First-principles data

Formula & Case & Theory & Transition-state interatomic distance of the N–Si bond made in the reaction [angstrom] & Transition-state interatomic distance of the H–H bond made in the reaction [angstrom] & Transition-state interatomic distance of the N–H bond broken in the reaction [angstrom] & Transition-state interatomic distance of the Si–H bond broken in the reaction [angstrom] & Lower limit of the transition-state imaginary frequency [cm^-1] \\
\hline
H-covered 4H-SiC(000-1) with bilayer steps & reaction NH3(g) + H* → NH2* + H2(g) (exchange with a surface group; the two bonds swap partners) at a surface Si atom at a step's edge, 2.62 nm² cell & r2SCAN+rVV10 & 1.96 & 0.90 & 1.42 & 1.87 & 1043 \\